Calculated properties

| compound | space group | system | functional | substitutional energy [eV] |
|---|---|---|---|---|
| silica | P1 | gallium at the silicon position (site 4 of 4), 1 in 8 | MACE-MPA-0 (machine-learned potential) | 4.42 |